Formula, Symmetry, System, Theory, Remark, Result
monoclinic Ga2O3, -, "Al_Ga–Mg_Ga, charge 0, spin 1/2, on the Ga site with 6 O at a mean 2.00 Å and the Ga site with 6 O at a mean 2.00 Å, about C1 symmetry, nucleus: O with 2 Ga at 1.81 to 1.82 Å and 1 Mg at 1.97 Å, 2.88 Å from the atom with the most spin", hybrid DFT (HSE06), -, net p-electron spin within the atom's projector augmented-wave sphere 0.023 electrons
MgO, Fm-3m, "N on O's site next to a vacancy of Mg, charge 0, spin 1/2, about Cs symmetry, nucleus: O with 5 Mg at 1.99 to 2.06 Å, 2.99 Å from the atom with the most spin", hybrid DFT (HSE06), this charge is never the stable one, net p-electron spin within the atom's projector augmented-wave sphere 0.018 electrons
tetragonal SrTiO3, I4/mcm, "Al on Ti's site next to F on O's site, charge +1, spin 1/2, on the O site with 4 Sr and 2 Ti at a mean 2.49 Å, about C1 symmetry, nucleus: O with 2 Ti at 1.94 to 1.99 Å and 3 Sr at 2.62 to 2.83 Å, 2.83 Å from the atom with the most spin", hybrid DFT (HSE06), some of the distortion may be the host's own, net p-electron spin within the atom's projector augmented-wave sphere 0.029 electrons
hexagonal La2O3, P-3m1, "Zr on La's site next to interstitial O, charge 0, spin 1/2, about Cs symmetry, nucleus: O with 1 O at 2.12 Å and 5 La at 2.42 to 2.99 Å, with the most spin", hybrid DFT (HSE06), this charge is never the stable one, net p-electron spin within the atom's projector augmented-wave sphere 0.422 electrons
ordered Hf0.5Zr0.5O2, Pc, "N_O–Si_Hf, polar orthorhombic phase, Hf and Zr in alternate (001) planes, charge +2, spin 1/2, on the O site with 2 Hf and 2 Zr at a mean 2.19 Å, about C1 symmetry, nucleus: O with 1 Hf at 2.07 Å and 2 Zr at 2.11 to 2.18 Å, 2.51 Å from the atom with the most spin", hybrid DFT (HSE06), -, net p-electron spin within the atom's projector augmented-wave sphere 0.049 electrons
HfSiO4, I41/amd, "N on O's site next to Y on Hf's site, charge 0, spin 1, about Cs symmetry, nucleus: O with 1 Si at 1.63 Å and 2 Hf at 2.13 to 2.29 Å, 2.59 Å from the atom with the most spin, mean of 2 alike", hybrid DFT (HSE06), -, net p-electron spin within the atom's projector augmented-wave sphere 0.057 electrons
monoclinic ZrO2, P21/c, "Pb on Zr's site, charge -1, spin 1/2, about C1 symmetry, nucleus: O with 3 Zr at 2.13 to 2.21 Å and 1 Pb at 2.31 Å, 2.31 Å from the atom with the most spin", hybrid DFT (HSE06), this charge is never the stable one, net p-electron spin within the atom's projector augmented-wave sphere 0.085 electrons
α-quartz GeO2, P3121, "Hf on Ge's site next to Si on Ge's site, charge +1, spin 1/2, about C1 symmetry, nucleus: O with 1 Si at 1.61 Å and 1 Ge at 1.76 Å, 2.57 Å from the atom with the most spin", hybrid DFT (HSE06), "HSE06, which gave the structure, may spread the hole too far", net p-electron spin within the atom's projector augmented-wave sphere 0.030 electrons
anatase (TiO2), -, "Al_Ti–Y_Ti, charge -1, spin 1/2, about Cs symmetry, nucleus: Ti with 6 O at 1.83 to 2.16 Å, 2.16 Å from the atom with the most spin", hybrid DFT (HSE06), this charge is never the stable one, net p-electron spin within the atom's projector augmented-wave sphere -0.003 electrons; atomic d spin population ρd (PAW sphere) -0.017 electrons
ferroelectric orthorhombic HfO2, -, "C_O–Ta_Hf, charge 0, spin 1/2, on the O site with 3 Hf at a mean 2.10 Å, about C1 symmetry, nucleus: O with 3 Hf at 2.14 to 2.24 Å and 1 Ta at 2.21 Å, 2.74 Å from the atom with the most spin", hybrid DFT (HSE06), this charge is never the stable one; the electron may be partly the host's own, net p-electron spin within the atom's projector augmented-wave sphere 0.027 electrons
rutile SnO2, P4_2/mnm, "Hg_Sn, charge -1, spin 1/2, about C2h symmetry, nucleus: O with 2 Sn at 2.03 Å and 1 Hg at 2.14 Å, 2.14 Å from the atom with the most spin, mean of 2 alike", hybrid DFT (HSE06), -, net p-electron spin within the atom's projector augmented-wave sphere 0.136 electrons
beta-Si3N4, -, "C_N–Si_N, charge +1, spin 1/2, on the N site with 3 Si at a mean 1.73 Å and the N site with 3 Si at a mean 1.73 Å, about C1 symmetry, nucleus: N with 3 Si at 1.69 to 1.75 Å, 3.04 Å from the atom with the most spin", hybrid DFT (HSE06), this charge is never the stable one, net p-electron spin within the atom's projector augmented-wave sphere 0.064 electrons
α-Al2O3, R-3c, "Ga_Al–Mg_Al, charge +2, spin 3/2, about C1 symmetry, nucleus: O with 4 Al at 1.87 to 2.02 Å, 4.59 Å from the atom with the most spin", hybrid DFT (HSE06), -, net p-electron spin within the atom's projector augmented-wave sphere 0.114 electrons
alpha-GaN, -, "Mn_Ga–Be_i, charge +2, spin 2, about Cs symmetry, nucleus: Be with 3 N at 1.64 to 1.68 Å and 6 Ga at 2.24 to 2.61 Å, part of the defect, 3.84 Å from the atom with the most spin", hybrid DFT (HSE06), -, net p-electron spin within the atom's projector augmented-wave sphere 0.005 electrons
wurtzite AlN, -, "Li_Al–Mg_Al, charge -1, spin 1, about Cs symmetry, nucleus: N with 3 Al at 1.82 to 1.85 Å and 1 Li at 1.92 Å, 3.23 Å from the atom with the most spin, mean of 2 alike", hybrid DFT (HSE06), -, net p-electron spin within the atom's projector augmented-wave sphere 0.046 electrons
zincite (ZnO), -, "Ir_Zn, charge +2, spin 1/2, about Cs symmetry, nucleus: O with 1 Ir at 1.92 Å and 3 Zn at 2.03 to 2.11 Å, 1.92 Å from the atom with the most spin", hybrid DFT (HSE06), sensitive to the k-mesh, net p-electron spin within the atom's projector augmented-wave sphere 0.064 electrons
bixbyite In2O3, Ia-3, "Mg on In's site next to N on O's site, charge +1, spin 1/2, on the In site with 6 O at a mean 2.19 Å, about C1 symmetry, nucleus: N with 1 O at 1.37 Å, 2 In at 2.27 to 2.29 Å and 1 Mg at 2.34 Å, part of the defect and with the most spin", hybrid DFT (HSE06), -, net p-electron spin within the atom's projector augmented-wave sphere 0.456 electrons
quartz (SiO2), P3_221, "C_Si–K_i, charge 0, spin 1/2, about C1 symmetry, nucleus: O with 1 C at 1.37 Å, 1 Si at 1.64 Å and 1 K at 2.48 Å, 1.37 Å from the atom with the most spin", hybrid DFT (HSE06), -, net p-electron spin within the atom's projector augmented-wave sphere 0.061 electrons
zircon-type ZrSiO4, -, "N_O–V_O, charge 0, spin 1/2, about Cs symmetry, nucleus: O with 1 Si at 1.63 Å and 2 Zr at 2.13 to 2.26 Å, 1.63 Å from the atom with the most spin, mean of 2 alike", hybrid DFT (HSE06), this charge is never the stable one, net p-electron spin within the atom's projector augmented-wave sphere 0.030 electrons
InGaZnO4, P2/m, "Hf_In–Zn_Ga, Ga and Zn ordered in rows, charge +1, spin 1/2, on the In site with 6 O at a mean 2.19 Å, about Cs symmetry, nucleus: O with 3 Zn at 1.97 to 1.98 Å and 1 Ga at 1.99 Å, 2.65 Å from the atom with the most spin", hybrid DFT (HSE06), -, net p-electron spin within the atom's projector augmented-wave sphere 0.054 electrons
cubic Y2O3, Ia-3, "Ca on Y's site next to Ge on Y's site, charge +2, spin 1, on the Y site with 6 O at a mean 2.28 Å and the Y site with 6 O at a mean 2.28 Å, about C1 symmetry, nucleus: O with 2 Y at 2.24 to 2.29 Å and 1 Ca at 2.38 Å, with the most spin", hybrid DFT (HSE06), -, net p-electron spin within the atom's projector augmented-wave sphere 0.683 electrons